DFT results

Within rev-vdW-DF2, Al/Rh-terminated RhAl(110) bearing a Me-amd adlayer (1.77 nm² cell, Me-amd: N,N'-dimethylacetamidinate) is found to have a work function for an areal density of 0.6 adsorbates per nm² of 4.28 eV, a Bader net charge per adsorbed species (mean) at 0.6/nm² of -0.63 e, a work function for an areal density of 1.1 adsorbates per nm² of 3.67 eV, a Bader net charge per adsorbed species (mean) at 1.1/nm² of -0.73 e, a work function for an areal density of 1.7 adsorbates per nm² of 3.25 eV and a Bader net charge per adsorbed species (mean) at 1.7/nm² of -0.73 e.

Within r²SCAN+rVV10, a lone Sn atom on free-standing graphene with a V3 trivacancy (adatom binding site, substrate supercell of 69 atoms) is found to have a work function of the atom-bearing side of 4.68 eV.

Within r²SCAN+rVV10, single Mg atom on freestanding 1T-TiS₂ monolayer with two S vacancies at nearest sites on opposite faces (adatom binding site, substrate supercell of 46 atoms) is found to have a work function of the atom-bearing side of 4.55 eV.

a coherent epitaxial Al film on Pd(110) (3-layer film) was studied in r²SCAN+rVV10 (remark: the program warned about an electronic state; the slab's magnetism may be an artefact), where its work function equals 4.31 eV, its minimum first-layer–substrate Pd distance equals 2.49 Å, its Bader charge per atom in the first layer equals 1.60 e and its surface-layer spin moment per atom, magnitude, from Hirshfeld analysis equals 0.00 μ_B.

a coherent epitaxial Zn film on Ir(111) (film thickness 1 ML) was studied in r²SCAN+rVV10, where its work function equals 4.67 eV, its minimum first-layer–substrate Ir distance equals 2.66 Å, its Bader charge per atom in the first layer equals 0.22 e and its surface-layer spin moment per atom, magnitude, from Hirshfeld analysis equals 0.00 μ_B.

Within PBEsol on rescaled r²SCAN geometries, a free-standing 2.99 nm thick (0001) film of Ru [P63/mmc] (14 atomic layers, with 7.9 N atoms/nm² adsorbed in an ordered layer on the top face) (remark: this method missed its lab check on elements' work functions) is found to have an electron work function W, mean of the top and bottom sides of 5.51 eV.

Within rev-vdW-DF2, Al(CH₃)/Rh(111) (surface cell area 1.01 nm²) is found to have a work function for an areal density of 7.0 adsorbates per nm² of 4.54 eV, a Bader net charge per adsorbed species (mean) at 7.0/nm² of 1.24 e, a work function for an areal density of 7.9 adsorbates per nm² of 4.52 eV, a Bader net charge per adsorbed species (mean) at 7.9/nm² of 1.24 e, a work function for an areal density of 8.9 adsorbates per nm² of 4.54 eV and a Bader net charge per adsorbed species (mean) at 8.9/nm² of 1.22 e.

a pseudomorphic Nb overlayer on single-layer WSe₂ (2-layer film) was studied in r²SCAN+rVV10, where its work function equals 3.98 eV, its minimum first-layer–substrate Se distance equals 2.67 Å, its Bader charge per atom in the first layer equals 0.43 e, its surface-layer spin moment per atom, magnitude, from Hirshfeld analysis equals 0.62 μ_B and its ε_d − E_F (top layer) equals 0.90 eV.

adsorbed CH₃C on the Co/Si-terminated (100) surface of CoSi (surface cell area 1.17 nm²) was studied in rev-vdW-DF2, where its work function for an areal density of 5.1 adsorbates per nm² equals 3.88 eV, its Bader net charge per adsorbed species (mean) at 5.1/nm² equals -1.52 e, its work function for an areal density of 6.0 adsorbates per nm² equals 3.74 eV, its Bader net charge per adsorbed species (mean) at 6.0/nm² equals -1.21 e, its work function for an areal density of 6.8 adsorbates per nm² equals 3.67 eV and its Bader net charge per adsorbed species (mean) at 6.8/nm² equals -1.20 e.

one Cd atom on free-standing pristine graphene (where it lands, in a periodic sheet of 72 atoms) was studied in r²SCAN+rVV10, where its work function of the atom-bearing side equals 4.36 eV.

Within r²SCAN+rVV10, a full inhibitor layer of HCOOH (bound by HCOOH → CHO2* + ½ H2) on bare TiN(100) (1.78 nm² cell, 5.6 molecules per nm²) (remark: its electronic state is in doubt) is found to have a work function of 3.49 eV.

Within RPBE on rescaled r²SCAN geometries, a self-supporting film (orientation (010), thickness 0.67 nm) of NiSi [Pnma, orthorhombic] (4-atomic-layer slab, ordered O adsorption on the top side at a coverage of 3.5 × 10¹⁴ atoms/cm²) (remark: this method missed its lab check on elements' work functions) is found to have an electron work function W, mean of the top and bottom sides of 4.70 eV.

a zirconium film strained to the in-plane lattice constant of bare cubic TaN(100) (2-layer film) was studied in r²SCAN+rVV10 (remark: a soft, vacancy-free slab, unlike the real crystal; the slab's layers can slide, which moves energies by 0.2 eV), where its work function equals 4.08 eV, its minimum first-layer–substrate N distance equals 2.41 Å, its Bader charge per atom in the first layer equals 0.84 e, its surface-layer spin moment per atom, magnitude, from Hirshfeld analysis equals 0.59 μ_B and its ε_d − E_F (top layer) equals 1.57 eV.

Within rev-vdW-DF2, a N(CH₃)₂ adlayer on the Al-terminated γ-TiAl(110) surface (surface cell area 1.37 nm²) is found to have a work function for an areal density of 5.1 adsorbates per nm² of 3.53 eV, a Bader net charge per adsorbed species (mean) at 5.1/nm² of -0.87 e, a work function for an areal density of 5.8 adsorbates per nm² of 3.56 eV and a Bader net charge per adsorbed species (mean) at 5.8/nm² of -0.85 e.

Within RPBE on rescaled r²SCAN geometries, a freestanding nanowire (growth direction [101̄0], diameter 0.46 nm) of WC [P6̄m2, hexagonal] (8 atoms per unit cell, composition W₄C₄) (remark: this method missed its lab check on elements' work functions; partly reconstructed from the ideal cut; counted from a Fermi level inside its gap) is found to have a work function of 4.89 eV.

adsorbed CN on the Co/Si-terminated (110) surface of CoSi₂ (surface cell area 1.21 nm²) was studied in rev-vdW-DF2, where its work function for an areal density of 6.6 adsorbates per nm² equals 5.96 eV, its Bader net charge per adsorbed species (mean) at 6.6/nm² equals -1.02 e, its work function for an areal density of 8.2 adsorbates per nm² equals 6.61 eV, its Bader net charge per adsorbed species (mean) at 8.2/nm² equals -0.92 e, its work function for an areal density of 9.9 adsorbates per nm² equals 7.58 eV and its Bader net charge per adsorbed species (mean) at 9.9/nm² equals -0.82 e.